First-principles data

compound & symmetry & system & functional & remark & result \\
\hline
gamma-lithium metaborate & - & boron vacancy ($\mathrm{V_{B}}$) & r²SCAN with HSE06 band edges & - & (+3/+2) level relative to the valence band maximum 0.82 eV; (+3/+2) level's depth below the conduction band minimum 8.39 eV; (+2/+1) level relative to the valence band maximum 1.54 eV; (+2/+1) level's depth below the conduction band minimum 7.67 eV; (+1/0) level relative to the valence band maximum 2.04 eV; donor ionization energy (+1/0) 7.17 eV \\
Sn$_{2}$As$_{2}$Te$_{5}$ & P$\bar{3}$m1, trigonal & arsenic vacancy ($\mathrm{V_{As}}$) & HSE06 hybrid DFT & - & acceptor ionization energy (0/-1) 0.00 eV; (0/-1) level's depth below the conduction band minimum 0.29 eV; (-1/-2) level relative to the valence band maximum 0.00 eV; (-1/-2) level's depth below the conduction band minimum 0.29 eV; (-2/-3) level relative to the valence band maximum 0.00 eV; (-2/-3) level's depth below the conduction band minimum 0.29 eV \\
ferroelectric orthorhombic hafnia & - & hydrogen–strontium complex ($\mathrm{H_{i}}$–$\mathrm{Sr_{Hf}}$) & HSE06 hybrid DFT & the host may rearrange around Sr_Hf–H_i(+2); the host may rearrange around Sr_Hf–H_i(+1) & (+2/+1) level relative to the valence band maximum 0.57 eV; (+2/+1) level's depth below the conduction band minimum 5.51 eV \\
TiBa$_{4}$N$_{4}$ & P$\bar{1}$, triclinic & potassium-for-barium substitution ($\mathrm{K_{Ba}}$), on the 2i (0.25, 0.73, 0.46) site & DD-RSH-CAM & further charges may be stable & (+2/-1) level relative to the valence band maximum 0.25 eV; (+2/-1) level's depth below the conduction band minimum 1.66 eV \\